Calculated properties

According to HSE06, N on O's site next to Y on La's site in hexagonal La2O3 (P-3m1) (charge 0, spin 1/2, on the O site with 6 La at a mean 2.73 Å, about Cs symmetry, nucleus: La with 6 O at 2.35 to 2.73 Å and 1 N at 2.87 Å, 2.87 Å from the atom with the most spin) (remark: the isotropic part lacks core polarization) has an isotropic part of the ¹³⁹La hyperfine tensor of -13.0 MHz and a lanthanum-139 axial hyperfine parameter b (with A∥ = a + 2b) of 2.78 MHz.